{"formula": "HgCdSe2", "sg": "Cm, monoclinic", "xc": "r2SCAN+rVV10", "energy above hull [meV/atom]": 17, "cohesive energy [eV/atom]": 2.34, "density [g/cm³]": 6.81, "formation energy with spin-orbit coupling [eV/atom]": -0.479}